{"compound": "BaNiIrSi2", "space_group": "I-4m2, tetragonal", "system": "using the BaPtIrSi2 cell parameters", "method": "GGA-PBEsol", "density of states within about 0.2 eV of the Fermi level [states/eV per atom]": 0.605}
{"compound": "Sr2Ru2CP2", "space_group": "C2/m, monoclinic", "method": "MS-B86bl", "density of states within about 0.2 eV of the Fermi level [states/eV per atom]": 0.472}
{"compound": "Mn2SnSe4", "space_group": "I-42m, tetragonal", "method": "MVS", "largest spin moment on one atom [μB]": 4.253}
{"compound": "In3GaAl2P6", "space_group": "C222, orthorhombic", "method": "SevenNet-l3i5 (machine-learned potential)", "elastic Debye temperature [K]": 362.1}
{"compound": "Au2CdGeS3Se", "space_group": "Cm, monoclinic", "method": "HSE", "density [g/cm³]": 6.476, "mean distance to the nearest neighbour [Å]": 2.324, "lattice constant a [Å]": 8.220, "lattice constant b [Å]": 7.952, "lattice constant c [Å]": 7.126, "β of the conventional cell [°]": 123.9}
{"compound": "Fe4CuAl5", "space_group": "P4/mmm, tetragonal", "method": "PBEsol+DMFT", "largest lasting moment of a d shell in the paramagnet [μB]": 0.648, "largest instantaneous moment of a d shell [μB]": 1.749, "mass enhancement of the quasiparticles": 1.637}
{"compound": "Ba4PtAg", "space_group": "C2/m, monoclinic", "method": "HSE", "density of states within about 0.2 eV of the Fermi level [states/eV per atom]": 0.679}
{"compound": "Si2CN4", "space_group": "Aea2, orthorhombic", "system": "ε_[010] = -0.5%, uniaxial", "method": "HSE", "longest distance from N to its first shell of neighbours [Å]": 1.728, "mean transverse strain [%]": 0.240}